Computed values

HfO4Zr (space group #7), Si_Hf–V_O center, at an O site coordinated by 2 Hf and 1 Zr (mean distance 2.11 Å), magnetic moment 1 μB in charge state -1 and 0 μB in charge state -2; HISS (remark: it has rearranged away from the named sites; the host also self-traps holes; such values missed their lab check); 0 K emission peak width (FWHM) for capture of a VBM hole by the -2 charge state 0.49 eV
α-Al2O3 (space group R-3c), C on O's site next to Zn on Al's site, charge -1, spin 1, about C1 symmetry, nucleus: Zn with 4 O at 1.95 to 2.16 Å and 1 C at 2.14 Å, part of the defect, 2.14 Å from the atom with the most spin; PBEsol on HSE06 geometries (remark: the isotropic part lacks core polarization); ⁶⁷Zn Fermi contact parameter a 35.3 MHz; ⁶⁷Zn anisotropic hyperfine constant b (A∥ = a + 2b) 5.59 MHz
amorphous In-Zn-O with In:Zn = 5:1, O atom (bonded to 3 In; 2.69 Å from the defect) at interstitial H (charge +1; as a hydroxyl; nearest metals In at 2.6 Å, In at 2.7 Å, In at 2.8 Å, In at 2.9 Å and In at 3.1 Å); r²SCAN (remark: such values missed their lab check; a learned potential made the glass); C_Q(¹⁷O) 5.04 MHz; EFG asymmetry parameter η 0.30
bond scission SiH4* → SiH3* + H* on Ni/Si-terminated NiSi(111) bearing 1.9 coadsorbed dimethylaminopropoxide (dmap) per nm², 1.54 nm² cell, dmap: 1-dimethylamino-2-propoxide; rev-vdW-DF2 (remark: this method missed its lab check on clean surfaces' barriers; the layer rearranges into a lower form than its reference; the layer has a lower arrangement that the search missed); Ea,rev (from separately adsorbed products) 1.47 eV
transition state of the gas-phase reaction MoH2Cp2 + Si(OH)3(Si(OH)3) → MoH(Si(OH)3)Cp2 + SiH(OH)3, singlet path; second reactant: a molecular model of an oxygen vacancy, which is an Si-Si bond; surface modeled: silica; ωB97X-D3(BJ); Mo···H separation in the bond undergoing cleavage 1.74 Å; Mayer bond order of the scissile molybdenum–hydrogen bond 0.57; d(Si–Si) of the breaking bond 3.24 Å; MBO of the breaking Si–Si bond 0.04; Mo···Si separation in the nascent bond 2.46 Å; Mayer bond order of the forming Mo-Si bond 0.90
the aqueous cleavage of the Ge-Ge bond of GeH2(GeH3)-GeH3 (a cluster model of germanium) by water, 2 further explicit waters, in pure water, direct path with no adduct; PBE0-D3(BJ)/SMD//B3LYP-D4 (remark: this method missed its lab check; in ωB97M-V/SMD it lies below a neighboring minimum, so is no barrier from that side); Gibbs free energy change from the isolated reactants to the second transition state (involving 2 H transfers) at 25 °C 158.3 kJ mol⁻¹
rutile O2Ti (space group #136), Mn_Ti, charge 0, spin 3/2, about D2h symmetry, nucleus: Ti with 6 O at 1.93 to 1.99 Å, 2.93 Å from the atom with the most spin, mean of 2 alike; HSE06 (remark: hardly checked against measurements for such a metal); isotropic part of the ⁴⁷Ti hyperfine tensor -2.06 MHz; ⁴⁷Ti anisotropic hyperfine coupling b (A∥ = a + 2b) -0.28 MHz
the reaction Ir(hfac)(CO)2(g) + 9/2 H2(g) + 3/2 O2(g) → Ir(s) + CF3CHO(g) + CO2(g) + 3 CO(g) + CH4(g) + H2O(g) + 3 HF(g), hfac: hexafluoroacetylacetonate; optB88-vdW//rev-vdW-DF2 (remark: this method missed its lab check, putting depositions too far uphill); reaction energy (electronic) -6.32 eV; ΔG at 200 °C with each gas at 1 bar -8.63 eV; ΔG at 300 °C with each gas at 1 bar -9.20 eV; ΔG at 400 °C with each gas at 1 bar -9.75 eV
clean Si(100)-p(2×2) with buckled dimers, Mo atom (in ClMoO2; bonded to 2 O and Cl, and to Si of the surface) of reacted MoO2Cl2 (split into ClMoO2 (on Si) and Cl (on Si)), θ = 0.85 nm⁻²; r²SCAN+rVV10 (remark: other products may be lower); minimum bond distance r_min(Mo–O) 1.91 Å; length of the longest molybdenum–oxygen bond 1.92 Å; bond length d(Mo-Cl) 2.25 Å; interatomic distance of the Mo-Si bond (adsorbate to substrate) 2.46 Å; Δz above the uppermost heavy atom of the adsorbate-free surface 1.7 Å
orthorhombic Co2Si (space group #62), random distribution of Co on the Si sublattice, defect concentration 9% on the Si sublattice, 3.1 per 100 sites overall, FM starting configuration; GGA-PBEsol (remark: any ferromagnetism of this host is weak, and may not be real); Fermi-level DOS per atom 0.83 states/(eV atom)
baddeleyite-type HfO2, S_O–Y_Hf center, lowest-energy structure taken separately for each charge; HSE06 (remark: not checked against measurements); formation energy change ΔE_form at the VBM for defect charge +1 and a -1.5% hydrostatic change in cell volume 318 meV; formation energy change ΔE_form at the VBM for defect charge +1 and a +1.5% hydrostatic change in cell volume -308 meV; strain-induced shift in formation energy under -2% in-plane biaxial strain on (001), q = +1, EF = E_VBM 524 meV; strain-induced shift in formation energy under +2% in-plane biaxial strain on (001), q = +1, EF = E_VBM -600 meV; ΔEf (q = +1, EF = E_VBM) at -1% strain under uniaxial stress along [100] 162 meV; ΔEf (q = +1, EF = E_VBM) at +1% strain under uniaxial stress along [100] -159 meV
amorphous ZrO2 on amorphous SiO2, O atom (bonded to 2 Si at 1.71 to 1.76 Å and 1 Zr at 2.17 Å; 1.5 Å from the defect's centre; 0.7 Å into the amorphous SiO2 from the interface) at an O vacancy (charge +2; 0.3 Å into the amorphous ZrO2 from the interface) in a stack; HSE06 ΔSCF (remark: atoms' shifts narrowly missed their lab check; one small model of the interface; includes a wider rearrangement of the stack; atoms move off their sites; includes this model's interface dipole); O 1s chemical shift from the average binding energy in the bulk-like region of the amorphous ZrO2 in the absence of the defect 3.73 eV